DFT results

r2SCAN predicts that platinum diffusion by exchange with a vacancy in trigonal Al3Ni2 (space group P-3m1) (on the Al sublattice, in a pair with one Al vacancy) (remark: this method missed its lab check; an upper bound) has a Q at fixed vacancy concentration of 1.04 eV.
RPBE on r²SCAN geometries gives tin diffusion by exchange with a vacancy in hexagonal CW (space group P-6m2) (on the C sublattice, in a pair with one C vacancy) (remark: the same calculation in r2SCAN missed its lab check; an upper bound) a Q at fixed vacancy concentration of 3.26 eV.
r2SCAN gives gallium diffusion by exchange with a vacancy in orthorhombic CMo2 (space group Pbcn) (substituting for Mo, with an Mo vacancy partner, cell setting a < c < b) (remark: this method missed its lab check) a Q at fixed vacancy concentration of 2.43 eV.
PBEsol on r²SCAN geometries predicts that osmium diffusion by exchange with a vacancy in tetragonal Al3Nb (space group I4/mmm) (on the Al sublattice, in a pair with one Al vacancy) (remark: the same calculation in r2SCAN missed its lab check) has a Q at fixed vacancy concentration of 1.15 eV.
r2SCAN gives bismuth diffusion by exchange with a vacancy in tetragonal MoSi2 (space group I4/mmm) (on the Si sublattice, in a pair with one Si vacancy) (remark: this method missed its lab check; may not be converged with the cell's size) a Q at fixed vacancy concentration of -0.17 eV.
RPBE on r²SCAN geometries predicts that Sc migration by the vacancy mechanism in RhAl (space group Pm-3m) (on Al's site, paired with a vacancy of Al) (remark: the same calculation in r2SCAN missed its lab check) has a Q at fixed vacancy concentration of 2.00 eV.
PBEsol on r²SCAN geometries gives bismuth diffusion by exchange with a vacancy in hexagonal AlCTa2 (space group P63/mmc) (on the Al sublattice, in a pair with one Al vacancy) (remark: the same calculation in r2SCAN missed its lab check; may not be converged with the cell's size) a Q at fixed vacancy concentration of 0.19 eV.
optB86b-vdW on r²SCAN geometries predicts that Rh migration by the vacancy mechanism in Ti2N (space group P42/mnm) (on Ti's site, paired with a vacancy of Ti) (remark: the same calculation in r2SCAN missed its lab check) has a Q at fixed vacancy concentration of 1.68 eV.
r2SCAN predicts that calcium diffusion by exchange with a vacancy in hexagonal Si3Ti5 (space group P63/mcm) (on the Ti sublattice, in a pair with one Ti vacancy) (remark: this method missed its lab check; an upper bound) has a Q at fixed vacancy concentration of 2.78 eV.
RPBE on r²SCAN geometries predicts that tin diffusion by exchange with a vacancy in orthorhombic RhSi (space group Pnma) (at a Si lattice site with a paired Si vacancy, cell axes ordered b < a < c) (remark: the same calculation in r2SCAN missed its lab check) has a Q at fixed vacancy concentration of 0.99 eV.
RPBE on r²SCAN geometries gives Fe migration by the vacancy mechanism in TaC (space group Fm-3m) (on C's site, paired with a vacancy of C) (remark: the same calculation in r2SCAN missed its lab check) a Q at fixed vacancy concentration of 2.05 eV.
r2SCAN predicts that hafnium diffusion by exchange with a vacancy in cubic NTi (space group Fm-3m) (on the Ti sublattice, in a pair with one Ti vacancy) (remark: this method missed its lab check) has a Q at fixed vacancy concentration of 4.57 eV.
optB86b-vdW on r²SCAN geometries gives Pt migration by the vacancy mechanism in Ru2Al3 (space group I4/mmm) (on Ru's site, paired with a vacancy of Ru) (remark: the same calculation in r2SCAN missed its lab check; an upper bound) a Q at fixed vacancy concentration of 3.07 eV.
RPBE on r²SCAN geometries predicts that scandium diffusion by exchange with a vacancy in orthorhombic Ni2Si (space group Pnma) (at a Ni lattice site with a paired Ni vacancy, cell axes ordered b < a < c) (remark: the same calculation in r2SCAN missed its lab check) has a Q at fixed vacancy concentration of 1.41 eV.
PBEsol on r²SCAN geometries gives K migration by the vacancy mechanism in TaN (space group P-6m2) (on Ta's site, paired with a vacancy of Ta) (remark: the same calculation in r2SCAN missed its lab check; a structure wasn't relaxed in its final electronic state) a Q at fixed vacancy concentration of 2.76 eV.
RPBE on r²SCAN geometries gives cobalt diffusion by exchange with a vacancy in cubic CZr (space group Fm-3m) (on the C sublattice, in a pair with one C vacancy) (remark: the same calculation in r2SCAN missed its lab check) a Q at fixed vacancy concentration of 1.56 eV.
optB86b-vdW on r²SCAN geometries predicts that gallium diffusion by exchange with a vacancy in hexagonal B2Zr (space group P6/mmm) (on the Zr sublattice, in a pair with one Zr vacancy) (remark: the same calculation in r2SCAN missed its lab check; may not be converged with the cell's size) has a Q at fixed vacancy concentration of 4.29 eV.
RPBE on r²SCAN geometries predicts that niobium diffusion by exchange with a vacancy in hexagonal Pd2Si (space group P-62m) (on the Pd sublattice, in a pair with one Pd vacancy) (remark: the same calculation in r2SCAN missed its lab check) has a Q at fixed vacancy concentration of 1.56 eV.
optB86b-vdW on r²SCAN geometries gives Re migration by the vacancy mechanism in MoP (space group P-6m2) (on Mo's site, paired with a vacancy of Mo) (remark: the same calculation in r2SCAN missed its lab check) a Q at fixed vacancy concentration of 3.83 eV.
PBEsol on r²SCAN geometries gives ruthenium diffusion by exchange with a vacancy in cubic AlIr (space group Pm-3m) (on the Ir sublattice, in a pair with one Ir vacancy) (remark: the same calculation in r2SCAN missed its lab check; an upper bound) a Q at fixed vacancy concentration of 5.19 eV.
PBEsol on r²SCAN geometries gives palladium diffusion by exchange with a vacancy in trigonal CW2 (space group P-31m) (on the W sublattice, in a pair with one W vacancy) (remark: the same calculation in r2SCAN missed its lab check) a Q at fixed vacancy concentration of 2.76 eV.
optB86b-vdW on r²SCAN geometries gives iridium diffusion by exchange with a vacancy in orthorhombic Si2Ti (space group Fddd) (starting from Ir_Si + V_Si, lowest-energy pair with Ir moved to the Ti site, axes a < b < c) (remark: the same calculation in r2SCAN missed its lab check) a Q at fixed vacancy concentration of 0.11 eV.
optB86b-vdW on r²SCAN geometries predicts that cadmium diffusion by exchange with a vacancy in cubic AlSc (space group Pm-3m) (on the Al sublattice, in a pair with one Al vacancy) (remark: the same calculation in r2SCAN missed its lab check; the whole cell distorts, so it may depend on the cell's size; an upper bound) has a Q at fixed vacancy concentration of 2.50 eV.
optB86b-vdW on r²SCAN geometries gives niobium diffusion by exchange with a vacancy in trigonal CTa2 (space group P-3m1) (on the Ta sublattice, in a pair with one Ta vacancy) (remark: the same calculation in r2SCAN missed its lab check) a Q at fixed vacancy concentration of 2.96 eV.